DFT results

When KCoF3 (Pm-3m) is measured, the ordered moment is 3.3 μB (perovskite, for Co). According to SCAN, perovskite KCoF3 (Pm-3m) has a density of states within about 0.2 eV of the Fermi level of 0.920 states/eV per atom, a spin polarisation near the Fermi level of -100 % and a largest spin moment on one atom of 2.760 μB.

According to PBEsol, orthorhombic In3Sn2 (Fmmm) has a density of states within about 0.2 eV of the Fermi level of 0.508 states/eV per atom.

At the LDA level, cubic MoRu2Al (Fm-3m) shows a density of states within about 0.2 eV of the Fermi level of 0.873 states/eV per atom and a mean Fermi velocity of 2.630 10⁵ m/s.

At the PBE+D3(BJ) level, tetragonal In2SbBi (P4mm) (-1.2% equibiaxial strain in (110)) (remark: doubtful) shows a density of states within about 0.2 eV of the Fermi level of 0.338 states/eV per atom and an energy relative to the unstrained cell of 2.026 meV/atom.

According to PBE+D3(BJ), orthorhombic GaAlNAs (Pmm2) (uniaxial strain ε = -2% along [001]) has a density of states within about 0.2 eV of the Fermi level of 0.125 states/eV per atom, an energy relative to the unstrained cell of 1.065 meV/atom and a uniaxial stress, positive in tension of -1.434 GPa.

According to optB88-vdW, Zn3Bi2 (Pn-3m) (remark: doubtful) has a density of states within about 0.2 eV of the Fermi level of 0.324 states/eV per atom.

At the r2SCAN level, orthorhombic CdB4Ga (Pmmm) shows a density of states within about 0.2 eV of the Fermi level of 0.233 states/eV per atom.

According to PBEsol, orthorhombic AgCu2Al3 (Fmm2) ((001) in-plane biaxial strain of +1.6%, no out-of-plane cell relaxation) has a density of states within about 0.2 eV of the Fermi level of 0.311 states/eV per atom, an energy relative to the unstrained cell of 5.487 meV/atom and a mean in-plane stress, positive in tension of 3.713 GPa.

According to PBEsol, Hf4C3N (R-3m) (+1.2% biaxial strain in the (11-20) plane) has a density of states within about 0.2 eV of the Fermi level of 0.156 states/eV per atom, an energy relative to the unstrained cell of 6.091 meV/atom and a mean in-plane stress, positive in tension of 6.725 GPa.

According to PBE, hexagonal CsPdCl3 (P63/mmc) (lattice parameters set to CsCuCl3 values) has a density of states within about 0.2 eV of the Fermi level of 1.127 states/eV per atom.

According to PBEsol, orthorhombic TiW2NbC4 (Pmm2) (P = 5 GPa) has a density of states within about 0.2 eV of the Fermi level of 0.672 states/eV per atom.

According to r²SCAN+D3(BJ), trigonal InGaPSb (P3m1) (+1% equibiaxial strain in (0001)) has a density of states within about 0.2 eV of the Fermi level of 0.127 states/eV per atom.